DFT results

YRuIn<sub>2</sub> (space group Cmcm, no. 63); r2SCAN; total magnetic moment per atom 0.0 μB per atom
CsSc(SeO<sub>3</sub>)<sub>2</sub> (space group Pnma, no. 62); r2SCAN+rVV10; total magnetic moment per atom 0.0 μB per atom
ordered Fe<sub>3</sub>Sn<sub>0.9375</sub>Ge<sub>0.0625</sub> (space group Fmm2, no. 42); r2SCAN; total magnetic moment per atom 2.0 μB per atom
geikielite (MgTiO<sub>3</sub>) (space group R-3, no. 148); PBEsol; total magnetic moment per atom 0.0 μB per atom
tetradymite-type Sb<sub>2</sub>Te<sub>2</sub>Se (space group R-3m, no. 166); HSE06+D3; total magnetic moment per atom 0.0 μB per atom
wurtzite-stannite Cu<sub>2</sub>CdGeS<sub>4</sub> (space group Pmn2<sub>1</sub>, no. 31); HSE06; total magnetic moment per atom 0.0 μB per atom
Sr16Al24AsO48Se3 (space group F-43m); r2SCAN (remark: the magnetic order is undecided); total magnetic moment per atom 0.0 μB per atom
LaRuSb2 (space group P4/nmm); r2SCAN+rVV10; total magnetic moment per atom 0.0 μB per atom
BaCu<sub>4</sub>As<sub>2</sub> (space group R-3m, no. 166); r2SCAN; total magnetic moment per atom 0.0 μB per atom
BaLaCuSe3 (space group Pnma); r2SCAN+rVV10; total magnetic moment per atom 0.0 μB per atom
Ga<sub>2</sub>Se<sub>5</sub> (space group C2/m, no. 12); r2SCAN+rVV10; total magnetic moment per atom 0.0 μB per atom
Al<sub>9</sub>As<sub>8</sub>N (space group P1, no. 1); r2SCAN; total magnetic moment per atom 0.0 μB per atom